{"compound": "Ga3AlP4", "space_group": "P-43m", "system": "vanadium (V, which isn't a vacancy) on Al's site, an ordered alloy, in the growth that favours it most, with chemical potentials relative to the elements of -1.72 eV for V and -1.37 eV for Al", "method": "r²SCAN with HSE06 band edges", "remark": "an unsure finite-size correction; not checked against measurements", "ΔEf(q = -3) with the Fermi energy at the VBM [eV]": 8.87}
{"compound": "rhombohedral LaAlO3", "space_group": "R-3c", "system": "interstitial Cl, with the pure elements as reservoirs", "method": "HSE06", "remark": "a lower state may be missing; not converged with the cell's size; the guest may have taken a host atom's site; not checked against measurements", "ΔEf(q = -1) with the Fermi energy at the VBM [eV]": 9.89}
{"compound": "cuprite Cu2O", "system": "niobium incorporated on the copper sublattice (Nb_Cu), in the growth that favours it most, with chemical potentials relative to the elements of -6.19 eV for Nb and 0 eV for Cu", "method": "r²SCAN with HSE06 band edges", "remark": "not checked against measurements", "ΔEf(q = 0) with the Fermi energy at the VBM [eV]": 6.25, "ΔEf(q = -1) with the Fermi energy at the VBM [eV]": 8.05, "ΔEf(q = -2) with the Fermi energy at the VBM [eV]": 9.99, "formation energy for EF in the middle of the band gap [eV]": 6.25}
{"compound": "InAl3As4", "space_group": "P-43m", "system": "Ni on Al's site, an ordered alloy, in the growth that favours it most, with chemical potentials relative to the elements of -0.36 eV for Ni and -1.02 eV for Al", "method": "r²SCAN with HSE06 band edges", "remark": "not converged with the cell's size; not checked against measurements", "ΔEf(q = +1) with the Fermi energy at the VBM [eV]": 1.75}
{"compound": "alpha-quartz GeO2", "space_group": "P3121, no. 152", "system": "scandium incorporated on the germanium sublattice (Sc_Ge), with the pure elements as reservoirs", "method": "HSE06", "remark": "not converged with the cell's size; a hybrid suits this metal reservoir poorly; not checked against measurements", "ΔEf(q = +3) with the Fermi energy at the VBM [eV]": -5.90}
{"compound": "rutile MgF2", "space_group": "P42/mnm, no. 136", "system": "strontium incorporated on the magnesium sublattice (Sr_Mg), in the growth that favours it most, with chemical potentials relative to the elements of -1.17 eV for Sr and 0 eV for Mg", "method": "r²SCAN with HSE06 band edges", "remark": "not converged with the cell's size; not checked against measurements", "ΔEf(q = 0) with the Fermi energy at the VBM [eV]": 1.62, "formation energy for EF in the middle of the band gap [eV]": 1.62}
{"compound": "ordered GeSe0.25S0.75", "space_group": "P-1, no. 2", "system": "lead incorporated on the germanium sublattice (Pb_Ge), an ordered alloy, on the 2i site with 3 S neighbours at a mean 2.44 Å, in the growth that favours it most, with chemical potentials relative to the elements of -0.92 eV for Pb and 0 eV for Ge", "method": "r²SCAN+rVV10 with HSE06 band edges", "remark": "not checked against measurements", "ΔEf(q = 0) with the Fermi energy at the VBM [eV]": 0.19, "formation energy for EF in the middle of the band gap [eV]": 0.19}
{"compound": "TiZrPb2O6", "space_group": "R3m, no. 160", "system": "rhenium incorporated on the titanium sublattice (Re_Ti), in the growth that favours it most, with chemical potentials relative to the elements of 0 eV for Re and -5.29 eV for Ti", "method": "r²SCAN with HSE06 band edges", "remark": "not checked against measurements", "ΔEf(q = +3) with the Fermi energy at the VBM [eV]": -5.81, "ΔEf(q = +2) with the Fermi energy at the VBM [eV]": -4.03, "ΔEf(q = +1) with the Fermi energy at the VBM [eV]": -2.02, "ΔEf(q = 0) with the Fermi energy at the VBM [eV]": 0.16, "formation energy for EF in the middle of the band gap [eV]": -0.15}
{"compound": "cristobalite-like GeSe2", "space_group": "I-42d", "system": "Be on Ge's site, in the growth that favours it most, with chemical potentials relative to the elements of -1.88 eV for Be and -0.9 eV for Ge", "method": "r²SCAN+rVV10 with HSE06 band edges + a polaron self-interaction correction", "remark": "not checked against measurements", "ΔEf(q = -1) with the Fermi energy at the VBM [eV]": 2.29}
{"compound": "zincblende zinc telluride", "system": "substitutional potassium impurity at the zinc site, optimal growth conditions for doping, K at -1.99 eV and Zn at -0.96 eV on a chemical-potential scale where the pure elements are 0", "method": "r²SCAN+rVV10 with HSE06 band edges", "remark": "not converged with the cell's size; not checked against measurements", "ΔEf(q = +1) with the Fermi energy at the VBM [eV]": 2.02, "ΔEf(q = -1) with the Fermi energy at the VBM [eV]": 2.81, "formation energy for EF in the middle of the band gap [eV]": 1.65}
{"compound": "HfO2", "space_group": "Pca21, no. 29", "system": "arsenic incorporated on the oxygen sublattice (As_O), on the 4a site with 3 Hf + 1 O neighbours at a mean 2.21 Å, with the pure elements as reservoirs", "method": "HSE06", "remark": "an unsure finite-size correction; not checked against measurements", "ΔEf(q = +7) with the Fermi energy at the VBM [eV]": -7.23}
{"compound": "Al7BN8", "space_group": "Cm, no. 8", "system": "interstitial molybdenum atom (Mo_i), an ordered alloy, with the pure elements as reservoirs", "method": "HSE06", "remark": "a lower state may be missing; an unsure finite-size correction; a hybrid suits this metal reservoir poorly; not checked against measurements", "ΔEf(q = +5) with the Fermi energy at the VBM [eV]": -2.95}
{"compound": "ordered Hf0.5Zr0.5O2", "space_group": "P-1, no. 2", "system": "barium incorporated on the hafnium sublattice (Ba_Hf), an ordered alloy, in the growth that favours it most, with chemical potentials relative to the elements of -5.74 eV for Ba and -9.21 eV for Hf", "method": "r²SCAN with HSE06 band edges", "remark": "not converged with the cell's size; not checked against measurements", "ΔEf(q = 0) with the Fermi energy at the VBM [eV]": 5.74, "ΔEf(q = -2) with the Fermi energy at the VBM [eV]": 8.64, "formation energy for EF in the middle of the band gap [eV]": 3.26}
{"compound": "1T-HfS2", "space_group": "P-3m1", "system": "Rh on Hf's site, in the growth that favours it most, with chemical potentials relative to the elements of -1.17 eV for Rh and -4.82 eV for Hf", "method": "r²SCAN+rVV10 with HSE06 band edges", "remark": "not checked against measurements", "ΔEf(q = -1) with the Fermi energy at the VBM [eV]": 1.79, "formation energy for EF in the middle of the band gap [eV]": 0.86}
{"compound": "Bi3SbTe6", "space_group": "R-3m, no. 166", "system": "boron incorporated on the tellurium sublattice (B_Te), an ordered alloy, on the 3a site with 6 Bi neighbours at a mean 3.26 Å, in the growth that favours it most, with chemical potentials relative to the elements of 0 eV for B and -0.22 eV for Te", "method": "r²SCAN+rVV10 with HSE06 band edges", "remark": "an unsure finite-size correction; not checked against measurements", "ΔEf(q = +5) with the Fermi energy at the VBM [eV]": 2.46}
{"compound": "Dy2O3", "space_group": "Ia-3", "system": "Cu on Dy's site, on the 8a site with 6 O neighbours at a mean 2.28 Å, in the growth that favours it most, with chemical potentials relative to the elements of -0.51 eV for Cu and -7.83 eV for Dy", "method": "r²SCAN with HSE06 band edges", "remark": "the guest's 4f shell is frozen; not checked against measurements", "ΔEf(q = +2) with the Fermi energy at the VBM [eV]": 0.78, "ΔEf(q = +1) with the Fermi energy at the VBM [eV]": 1.32, "ΔEf(q = 0) with the Fermi energy at the VBM [eV]": 2.23, "ΔEf(q = -1) with the Fermi energy at the VBM [eV]": 4.41, "ΔEf(q = -2) with the Fermi energy at the VBM [eV]": 7.68, "ΔEf(q = -3) with the Fermi energy at the VBM [eV]": 13.56}